- monoclinic Cs2CeSc2Se6 [C2/m]: r²SCAN+rVV10 electron effective mass m_n* (density of states) 34 m0, conduction band effective density of states N_c at 300 K 4.9e+21 cm^-3, energy separation between the two lowest conduction bands 0.16 eV, hole mass 1.2 m0, hole density-of-states effective mass 2.4 m0, valence band effective density of states N_v at 300 K 9.6e+19 cm^-3
- rhombohedral Li3SrMnN3 [R-3]: r²SCAN + spin-orbit coupling Mn orbital moment for magnetization along the c axis -0.011 Bohr magnetons, Mn orbital magnetic moment (spin quantization axis along a) -0.010 Bohr magnetons
- Ce2U3O10 [P-1]: r²SCAN+U average Bader charge of Ce 2.32 e, average Bader charge of U 2.72 e, average Bader charge of O -1.28 e
- tetragonal MgSc4S5 [I4/m]: r2SCAN single-crystal elastic constant C11 203 GPa, single-crystal elastic constant C12 57.7 GPa, single-crystal elastic constant C13 38.9 GPa, single-crystal elastic constant C33 226 GPa, single-crystal elastic constant C44 43.5 GPa, single-crystal elastic constant C66 57.7 GPa
- monoclinic ZrSeS [P2_1/m]: r²SCAN+rVV10 shifted to the HSE06 gap static refractive index n(0) 3.06, ε_inf 9.33, index of refraction n for 589 nm light 4.31, long-wavelength birefringence 0.480, birefringence at a wavelength of 589 nm 0.920, photon energy hν at the 1 per micron onset of direct absorption 2.00 eV
- LiPbBiCl6 [P-31c]: HSE06 calculated E_g (direct) 3.91 eV, calculated band gap in the presence of spin-orbit coupling 2.69 eV, calculated smallest direct gap including spin–orbit coupling (SOC) 2.69 eV
- tetragonal BaScMg2 [P4/mmm]: r2SCAN Im ε_inter at ħω = 0.5 eV 54, Im ε_inter at ħω = 0.75 eV 46, Im ε_inter at ħω = 1 eV 27, Im ε_inter at ħω = 1.25 eV 20, Im ε_inter at ħω = 1.5 eV 19, Im ε_inter at ħω = 2 eV 12
- orthorhombic CuCoPdS4 [Imma]: r2SCAN N(E_F) 0.040 per eV per atom
- tetragonal CuAu6Sb [P4/mmm]: r2SCAN Drude plasma frequency 5.93 eV, rms electron group velocity at E_F 8.56 ×10⁵ m/s, resistivity–mean free path product (ρλ) 12.6 ×10⁻¹⁶ Ω m², ħω_p,min 5.91 eV, maximum Drude plasma frequency 5.95 eV, figure of merit ρλ along the optimal transport axis 12.3 ×10⁻¹⁶ Ω m²
- rhombohedral Rb2K2BeP2 [R-3m]: r²SCAN+rVV10 shifted to the HSE06 gap static refractive index n(0) 2.13, ε_inf 4.52, index of refraction n for 589 nm light 2.40, long-wavelength birefringence 0.286, birefringence at a wavelength of 589 nm 0.476, photon energy hν at the 1 per micron onset of direct absorption 2.47 eV
- monoclinic HfTi4Rh [C2/m]: r2SCAN single-crystal elastic constant C46 6.4 GPa
- monoclinic CaIn2Si2O8 [P2_1/c]: HSE06 calculated energy band gap 4.64 eV
- trigonal Ag2PdF6 [P-31m]: r2SCAN m_e* 1.70 m0
- orthorhombic AgSb2Te3 [Immm]: r²SCAN+rVV10 Te 5s orbital occupancy per atom 1.9, occupied Te 5s band centre relative to E_F -11.88 eV, Te 5p orbital occupancy per atom 4.3, occupied Te 5p band centre relative to E_F -3.53 eV
- cubic Sr4Mg6F19 [I23]: r2SCAN shear modulus G 30.9 GPa, Young's modulus of elasticity 77.5 GPa, Poisson ratio 0.25, crystallographic density D_x 3.71 g/cm³, incompressibility K 52.1 GPa, A_U 0.22
- cubic Cs4TlCa3Br12 [Im-3m]: r²SCAN+rVV10 magnitude of the Tl spin magnetic moment with spin-orbit coupling 0.27 Bohr magnetons
- Sc8CP3Te4 [R-3m]: r2SCAN lightness (L*) 65, a* (CIELAB colour) 1, yellowness (b*) -3, C*_ab 3
- monoclinic K2MgZr2S6 [C2/m]: r²SCAN+rVV10 calculated E_g (direct) 2.36 eV
- tetragonal Nd10S19 [P4_2/n]: r2SCAN mean atomic volume 22.5 Å³ per atom
- tetragonal TaCrRh6 [P4/mmm]: r2SCAN calculated band gap in the presence of spin-orbit coupling 0.00 eV
- Ba2Ga7Al [P-4m2]: r2SCAN mean imaginary part of the interband dielectric function from 800 to 2500 nm 28
- orthorhombic BaMg2Ti2O7 [Imm2]: HSE06 calculated E_g (direct) 4.54 eV, calculated band gap in the presence of spin-orbit coupling 3.84 eV
- C15 HfCr2: r2SCAN R(450 nm) 55 %, R(550 nm) 60 %, R(633 nm) 58 %, R(650 nm) 58 %
- orthorhombic Mg6Ni5 [Immm]: r2SCAN mean Mg Bader volume 6.1 Å3, mean Ni Bader volume 25.6 Å3
- triclinic C12H8MnN2Se3Sn [P-1]: r²SCAN + spin-orbit coupling magnetocrystalline anisotropy K 0.038 MJ/m³, magnetic anisotropy ΔE 0.090 meV per magnetic atom
- monoclinic Ca4Rh2Zn3 [C2/m]: r2SCAN V_zz(Rh) 8.16 ×10²¹ V/m², (V_xx − V_yy)/V_zz at the Rh site 0.68
- monoclinic ZnMnF5 [P2_1/c]: r²SCAN+U Zn 3d orbital occupancy per atom 9.9, centre of gravity of the occupied Zn 3d states with respect to the top of the valence band -3.76 eV, Mn 3d orbital occupancy per atom 4.7, centre of gravity of the occupied Mn 3d states with respect to the top of the valence band -3.24 eV, F 2p orbital occupancy per atom 5.7, centre of gravity of the occupied F 2p states with respect to the top of the valence band -3.43 eV
- K3Sr2PaS6 [C2/m]: r²SCAN+rVV10 V_zz(Sr) 3.07 ×10²¹ V/m², (V_xx − V_yy)/V_zz at the Sr site 0.03, Sr quadrupolar coupling constant C_Q (absolute value) 22.6 MHz, highest Sr NQR frequency 3.77 MHz, V_zz(Pa) 4.58 ×10²¹ V/m², (V_xx − V_yy)/V_zz at the Pa site 0.32
- trigonal Rb3BaNi2F9 [P-3m1]: r²SCAN+U Rb 4p orbital occupancy per atom 6.0, centre of gravity of the occupied Rb 4p states with respect to the top of the valence band -8.06 eV, Ba 5p orbital occupancy per atom 5.9, centre of gravity of the occupied Ba 5p states with respect to the top of the valence band -9.69 eV, Ni 3d orbital occupancy per atom 8.1, centre of gravity of the occupied Ni 3d states with respect to the top of the valence band -1.36 eV
- monoclinic europium orthoniobate [C2/c]: r2SCAN O 2p orbital occupancy per atom 4.8, centre of gravity of the occupied O 2p states with respect to the top of the valence band -2.41 eV
- orthorhombic Sc2NiB6 [Pbam]: r2SCAN (remark: metallic, and in good metals electrons carry most of the heat) Pugh's ratio B/G 1.22, longitudinal acoustic velocity 10.1 km s⁻¹, transverse acoustic velocity 6.31 km s⁻¹, average sound velocity 6.95 km s⁻¹, T_D 989 K, lower limit of lattice thermal conductivity 2.9 W/m·K
- monoclinic C4H12Cl4Se2Te [P2_1/c]: r²SCAN+rVV10 mean C Bader volume 11.3 Å3, mean H Bader volume 6.2 Å3, mean Te Bader volume 19.1 Å3, mean Se Bader volume 25.6 Å3, mean Cl Bader volume 32.9 Å3